Cd_Ge in germanium-I (defect charge of -2) was studied in r2SCAN meta-GGA, where its isotropic on-site force constant of Cd equals 8.9 eV/Å².
Within r2SCAN meta-GGA, Cd on Ga's site in zinc-blende GaAs (F-43m) (charge -1) is found to have an isotropic on-site force constant of Cd of 7.4 eV/Å².